## Al2Ga3Y(10-10) surface [P-3m1], 15.7 Å film
HSE06 results
calculated energy gap: 0.0 eV

## InBr2 [Pnna], Pb substituting for In (4-fold site), 1 in 16
r2SCAN results
calculated largest Eg near the Fermi energy: 2.050 eV
calculated gap between the highest occupied and lowest unoccupied levels: 0.000 eV

## Ca3PdZn8 [C2/m], (100) surface, 4.4 Å film
HSE06 results
workfunction: 3.3 eV

## ScPdAg [Cmcm], neutral Ag vacancy, 36-atom cell, from the pure elements
PET-OMAD-S (machine-learned potential) results
ΔEf: 1.1 eV

## CoCr2B2(101) surface [P4/mbm], 7.8 Å film
r2SCAN+rVV10 results
density of states N(E) averaged over approximately EF ± 0.2 eV: 0.525 states/eV per atom
spin polarisation near the Fermi level: 47.65 %
largest local spin magnetic moment μ_spin: 3.123 Bohr magnetons

## Ag2CuAl2 [R3m], Pd substituting for Cu, 1 in 7
HSEsol results
density of states N(E) averaged over approximately EF ± 0.4 eV: 0.258 states/eV per atom

## NbAs [I41md], Au substituting for As, 1 in 18
N12 results
calculated gap between the highest occupied and lowest unoccupied levels: 0.000 eV

## CuPt2(001) surface [Pnma], 16.2 Å film
r2SCAN results
surface energy σ: 1.8 J m-2

## VZrO4F [C2/m]
LDA+U results
me*: 1.63 mₑ

## Mo17NbC9 [Cm]
PBEsol results
density of states N(E) averaged over approximately EF ± 0.4 eV: 0.620 states/eV per atom

## Sr9LaPd4In2 [P1], close pair
r2SCAN+SOC results
remark: doubtful: it includes the strain energy of another functional's geometry
defect pairing energy (negative when pairing is favourable): 0.078 eV

## Al4AgCo2 [R3m], Pt replacing Co (PtCo) (3-fold site), 1 in 8
PET-OMat-S (machine-learned potential) results
substitution energy: -1.4 eV

## BeZn4Se3Te2 [Imm2]
r2SCAN results
me*: 0.15 mₑ

## RuHfPb2O6 [I4/m]
PBEsol results
cell volume per atom: 13 Å3/atom

## CuAu5(10-10) surface [P-62m], 12.7 Å film
r2SCAN results
surface energy σ: 1.1 J m-2

## NaLi4NBr2 [R-3m], (11-20) surface, 5.7 Å film
r2SCAN+D3(BJ)-ATM results
electron affinity χ: 1.5 eV

## perovskite gadolinium manganite(001) surface, 10.6 Å film
r2SCAN results
remark: not the ground state
total magnetic moment per atom: 2.2 μB per atom

## Ag2Au8Sc(100) surface [C2/m], 14.3 Å film
r2SCAN results
workfunction: 4.3 eV

## ordered ZnS0.625Se0.375 [Pmm2]
HSE06 results
calculated largest Eg near the Fermi energy: 2.615 eV
calculated gap between the highest occupied and lowest unoccupied levels: 2.615 eV

## barium aluminum niobate [P4/mmm], neutral Al self-interstitial (Al_i), 30-atom cell
TASK results
remark: doubtful: the moment doesn't fit the electron count, so bands are partly filled on this k-mesh
total spin moment ms of the cell: 2.875 Bohr magnetons
largest local spin magnetic moment μ_spin: 0.837 Bohr magnetons

## Al3RhSc3Si2 [P-62m]
vdW-DF-cx results
calculated energy gap: 0.0 eV

## Ag2Cu3In [Cm], (010) surface, 9.1 Å film
N12 results
remark: doubtful: it includes the strain energy of another functional's geometry
surface energy σ: 1.2 J m-2

## MgLaRhGe2 [I-4m2]
HSE06 results
density of states N(E) averaged over approximately EF ± 0.2 eV: 0.295 states/eV per atom

## Ta4Rh5 [I4/mmm], (100) surface, 4.2 Å film
HSE06 results
density of states N(E) averaged over approximately EF ± 0.2 eV: 0.332 states/eV per atom

## SnAg2S2Se(100) surface [Cmc21], 6.1 Å film
r2SCAN+D3(BJ) results
electron affinity χ: 4.2 eV

## Ni3CoFe2(11-20) surface [P-3m1], 3.7 Å film
r2SCAN results
total magnetic moment per atom: 1.8 μB per atom

## AuSb(110) surface [Fm-3m], 10.0 Å film
HSE06 results
workfunction: 4.8 eV

## MAX-phase GaTi2C, Cu replacing Ti (CuTi), 1 in 16
PET-OMat-S (machine-learned potential) results
substitution energy: 3.1 eV

## Al2GaCa2 [C2/m], Li replacing Ga (LiGa), 1 in 6
rMS-RPBEl results
density of states N(E) averaged over approximately EF ± 0.4 eV: 0.490 states/eV per atom

## Heusler GaNi2Sc
PBEsol results
ΔHf: -0.6 eV/atom

## RuOsSe4 [P2/m], neutral Os vacancy, 24-atom cell, from the pure elements
optPBE-vdW results
ΔEf: 1.0 eV

## PtNiCo3Fe3 [C2/m]
PBEsol results
bulk modulus B: 219 GPa